Calculated properties

With transition-state theory on RPBE, we obtain for a single Rh adatom at a close-packed step on the Ni(100) surface (remark: the same calculation in r2SCAN+rVV10 missed its lab check on barriers) a per-path rate constant for interlayer hopping down the step at 25 °C of 6.2e-09 s⁻¹, a per-path rate constant for interlayer hopping down the step at 100 °C of 9e-05 s⁻¹, a per-path rate constant for interlayer hopping down the step at 250 °C of 4.9 s⁻¹ and a per-path rate constant for interlayer hopping down the step at 400 °C of 2100 s⁻¹. With transition-state theory on r2SCAN+rVV10, we obtain for a single Pd adatom at a close-packed step on the Al(100) surface (remark: this method missed its lab check on barriers) a per-path rate constant for interlayer hopping down the step at 25 °C of 1.8e-11 s⁻¹, a per-path rate constant for interlayer hopping down the step at 100 °C of 8.6e-07 s⁻¹, a per-path rate constant for interlayer hopping down the step at 250 °C of 0.18 s⁻¹ and a per-path rate constant for interlayer hopping down the step at 400 °C of 160 s⁻¹. With transition-state theory on PBEsol with r2SCAN+rVV10's prefactor, we obtain for a single Ni adatom at a close-packed step on the Cu(100) surface (remark: the same calculation in r2SCAN+rVV10 missed its lab check on barriers) a per-path rate constant for interlayer hopping down the step at 25 °C of 3.6e-10 s⁻¹, a per-path rate constant for interlayer hopping down the step at 100 °C of 1e-05 s⁻¹, a per-path rate constant for interlayer hopping down the step at 250 °C of 1.2 s⁻¹ and a per-path rate constant for interlayer hopping down the step at 400 °C of 760 s⁻¹. Calculations on a single Ir adatom at a B step (with a triangular microfacet) of Ag(111) with transition-state theory on r2SCAN+rVV10 (remark: this method missed its lab check on barriers; the adatom is metastable, as it's lower once it enters or rearranges the surface; functionals disagree on its spin) yield a per-path rate constant for interlayer hopping down the step at 25 °C of 27 s⁻¹, a per-path rate constant for interlayer hopping down the step at 100 °C of 4000 s⁻¹, a per-path rate constant for interlayer hopping down the step at 250 °C of 1.2e+06 s⁻¹ and a per-path rate constant for interlayer hopping down the step at 400 °C of 2.9e+07 s⁻¹. Calculations on a single Ti adatom at a close-packed step of W(110) with transition-state theory on PBEsol with r2SCAN+rVV10's prefactor (remark: the same calculation in r2SCAN+rVV10 missed its lab check on barriers) yield a per-path rate constant for interlayer hopping down the step at 25 °C of 1e-14 s⁻¹, a per-path rate constant for interlayer hopping down the step at 100 °C of 2.3e-09 s⁻¹, a per-path rate constant for interlayer hopping down the step at 250 °C of 0.0028 s⁻¹ and a per-path rate constant for interlayer hopping down the step at 400 °C of 6.9 s⁻¹. With transition-state theory on RPBE with PBEsol's prefactor, we obtain for one adsorbed antimony atom at a step with a triangular microfacet (B type) on the (111) surface of palladium (remark: the same calculation in r2SCAN+rVV10 missed its lab check on barriers; the slab's magnetism may be an artefact) a per-path rate constant for interlayer hopping down the step at 25 °C of 0.61 s⁻¹, a per-path rate constant for interlayer hopping down the step at 100 °C of 200 s⁻¹, a per-path rate constant for interlayer hopping down the step at 250 °C of 150000 s⁻¹ and a per-path rate constant for interlayer hopping down the step at 400 °C of 5.9e+06 s⁻¹. Calculations on a single Nb adatom at a close-packed step on the Mo(110) surface with transition-state theory on RPBE with r2SCAN+rVV10's prefactor (remark: the same calculation in r2SCAN+rVV10 missed its lab check on barriers) yield a per-path rate constant for interlayer hopping down the step at 25 °C of 1.6e-12 s⁻¹, a per-path rate constant for interlayer hopping down the step at 100 °C of 1.2e-07 s⁻¹, a per-path rate constant for interlayer hopping down the step at 250 °C of 0.042 s⁻¹ and a per-path rate constant for interlayer hopping down the step at 400 °C of 50 s⁻¹. With transition-state theory on PBEsol, we obtain for one adsorbed gold atom at a step with a triangular microfacet (B type) on the (0001) surface of ruthenium (remark: the same calculation in r2SCAN+rVV10 missed its lab check on barriers) a per-path rate constant for interlayer hopping down the step at 25 °C of 68000 s⁻¹, a per-path rate constant for interlayer hopping down the step at 100 °C of 1.9e+06 s⁻¹, a per-path rate constant for interlayer hopping down the step at 250 °C of 8.2e+07 s⁻¹ and a per-path rate constant for interlayer hopping down the step at 400 °C of 6.7e+08 s⁻¹. With transition-state theory on RPBE with r2SCAN+rVV10's prefactor, we obtain for the Zn monomer at an A step (square microfacet) on Au(111) (remark: the same calculation in r2SCAN+rVV10 missed its lab check on barriers; only a scale, as the barrier is under 3 kT) a per-path rate constant for interlayer hopping down the step at 100 °C of 1.7e+11 s⁻¹, a per-path rate constant for interlayer hopping down the step at 250 °C of 3.6e+11 s⁻¹ and a per-path rate constant for interlayer hopping down the step at 400 °C of 5.6e+11 s⁻¹. Calculations on the Ni monomer at an A step (square microfacet) on Ir(111) with transition-state theory on r2SCAN+rVV10 (remark: this method missed its lab check on barriers; functionals disagree on its spin) yield a per-path rate constant for interlayer hopping down the step at 25 °C of 610000 s⁻¹, a per-path rate constant for interlayer hopping down the step at 100 °C of 1.4e+07 s⁻¹, a per-path rate constant for interlayer hopping down the step at 250 °C of 4.7e+08 s⁻¹ and a per-path rate constant for interlayer hopping down the step at 400 °C of 3.3e+09 s⁻¹. With transition-state theory on RPBE with PBEsol's prefactor, we obtain for a single Ru adatom at a close-packed step of Nb(110) (remark: the same calculation in r2SCAN+rVV10 missed its lab check on barriers; the adatom is metastable, as it's lower once it enters or rearranges the surface; the slab's magnetism may be an artefact) a per-path rate constant for interlayer hopping down the step at 25 °C of 2.5e-12 s⁻¹, a per-path rate constant for interlayer hopping down the step at 100 °C of 1.5e-07 s⁻¹, a per-path rate constant for interlayer hopping down the step at 250 °C of 0.041 s⁻¹ and a per-path rate constant for interlayer hopping down the step at 400 °C of 43 s⁻¹. With transition-state theory on PBEsol, we obtain for a single Hf adatom at an A-type step on Hf(0001) (remark: the same calculation in r2SCAN+rVV10 missed its lab check on barriers; the search for paths was incomplete) a per-path rate constant for interlayer hopping down the step at 25 °C of 9.2e-19 s⁻¹, a per-path rate constant for interlayer hopping down the step at 100 °C of 1.1e-12 s⁻¹, a per-path rate constant for interlayer hopping down the step at 250 °C of 8.5e-06 s⁻¹ and a per-path rate constant for interlayer hopping down the step at 400 °C of 0.058 s⁻¹.